{"compound": "Ta at the symmetric [1-100] tilt grain boundary with (11-23) boundary plane in hcp Ru", "system": "solute on the roomiest Ru site, 0.83 nm² of boundary per solute atom", "method": "r2SCAN meta-GGA", "remark": "this method missed its lab check", "segregation energy from a substitutional site in bulk Ru (negative if bound) [eV]": -0.85}